DFT results

When a Cd6S5Te(100) slab in #5 (6.3-Å-thick slab) is calculated with HSE06@PBE, the calculated Eg (direct) is 2.291 eV.

When CdSiP2 in I-42d is calculated with HISS+SOC, the calculated Eg (direct) is 2.278 eV. In experiments on CdSiP2 (I-42d), the smallest direct gap is 2.75 eV (chalcopyrite, 300 K, electroreflectance).

When the (10-10) surface of PdRhSe3 in R-3 (3.7 Å film) is calculated with hybrid DFT (HSE06), the calculated Eg (direct) is 0.545 eV.

When the (010) surface of Bi3InS6 in P21/m (6.0 Å film) is calculated with DFT (r2SCAN), the calculated Eg (direct) is 1.549 eV.

We ran mTASK on BaAg2GeS4 in #23 and found that its calculated Eg (direct) is 2.074 eV.

We ran hybrid DFT (HSE06) on a KNOF2(100) slab in #62 (6.9-Å-thick slab) and found that its calculated Eg (direct) is 5.183 eV.

When ScInAlN3 in #15 is calculated with TM, the calculated Eg (direct) is 1.972 eV.

When a BeAg2SnS4(100) slab in #82 (11.3-Å-thick slab) is calculated with DFT (PBEsol), the calculated Eg (direct) is 1.224 eV.

We ran DFT (PBEsol) on BaCdOPo in #186 and found that its calculated Eg (direct) is 0.732 eV.

We ran DFT (r2SCAN) on Rb2LiRhH6 in #164 and found that its calculated Eg (direct) is 3.672 eV.

We ran SG4 on a sheet of InGeTe3 in P-31m (1 layer) and found that its calculated Eg (direct) is 0.963 eV.

We ran hybrid DFT (HSE06) on NaIn2I3 in #71 and found that its calculated Eg (direct) is 2.539 eV.

When the (10-11) surface of OsTlO3 in R-3 (9.0 Å film) is calculated with HSE12s+SOC, the calculated Eg (direct) is 0.887 eV.

When an orthorhombic silver indium selenide(010) slab (17.1-Å-thick slab) is calculated with TASK, the calculated Eg (direct) is 1.565 eV. As measured, bulk AgInSe2 (chalcopyrite, I-42d) has a band gap of 1.24 eV (300 K).

We ran HISS+SOC on a Tl2HgSnTe4(100) slab in #121 (4.2-Å-thick slab) and found that its calculated Eg (direct) is 1.063 eV.

When a magnesium nitride(10-10) slab in #194 (9.0-Å-thick slab) is calculated with hybrid DFT (HSE06), the calculated Eg (direct) is 1.245 eV. When bulk Mg3N2 (anti-bixbyite, Ia-3) is measured, the band gap is 2.8 eV.